DFT results

r2SCAN+rVV10 gives C7H4ClFO [P2_1/c] a C 2p PDOS per atom integrated over occupied states of 2.7, a carbon 2p band centre (filled states only, valence band top at zero) of -4.52 eV, a H 1s PDOS per atom integrated over occupied states of 0.7, a hydrogen 1s band centre (filled states only, valence band top at zero) of -5.36 eV, an O 2p PDOS per atom integrated over occupied states of 4.5 and an oxygen 2p band centre (filled states only, valence band top at zero) of -3.63 eV.
r2SCAN+rVV10 predicts that K3CeNp2Te6 [C2/m] has a Ce magnetic moment of 1.04 Bohr magnetons and a Np magnetic moment of 3.85 Bohr magnetons.
r2SCAN predicts that TlO(OH) [Pmn2_1] has an a-axis electron effective mass of 0.20 m_0, a m_e* along b of 0.21 m_0 and an electron m* (∥ c) of 0.22 m_0.
HSE06 predicts that NaTl3In2Cl6 [C2/m] has a computed E_g^dir of 2.35 eV, a computed fundamental gap including spin–orbit effects of 2.21 eV and a computed min. direct gap (incl. SOC) of 2.21 eV.
r2SCAN gives HfZrMoNi [F-43m] a free-carrier plasma frequency of 3.48 eV, a root-mean-square Fermi velocity of 4.07 ×10⁵ m/s and an electrical resistivity times electron MFP of 17.5 ×10⁻¹⁶ Ω m².
r2SCAN+rVV10 gives Rb2ThI4Cl2 [C2/m] a computed E_g^dir of 3.64 eV and a computed fundamental gap including spin–orbit effects of 3.48 eV.
r2SCAN+rVV10 gives C10H13IO5S [P-1] an E_form of -0.22 eV atom⁻¹.
r2SCAN gives MgZrIn2 [I4/mmm] a density of states at the Fermi level of 0.49 per eV per atom.
r2SCAN gives Mg8Pt2Au [C2/m] a spectral extent of optical hyperbolicity of 0.00 eV and an interband ε_2 averaged over 800–2500 nm of 38.
r2SCAN gives La2Mg4RuCu [Amm2] an elastic stiffness constant C44 of 22.3 GPa, an elastic stiffness constant C55 of 29.5 GPa and an elastic stiffness constant C66 of 43.1 GPa.
r2SCAN gives La2Zn7Ge [P-4m2] a L* value of 80, a color coordinate a* of 0.00, a b* value of 1 and a CIE 1976 a,b chroma of 1.
r2SCAN gives InNbS2 [P6_3/mmc] an unscreened plasma energy of the conduction electrons of 2.38 eV, an unscreened plasma energy (minimum over polarisation directions) of 2.01 eV, a lowest-energy plasmon of 19.18 eV, a total solar absorptance of an opaque surface of 57 %, a visible transmittance T_vis at a film thickness of 10 nm of 33 % and a spectral extent of optical hyperbolicity of 0.00 eV.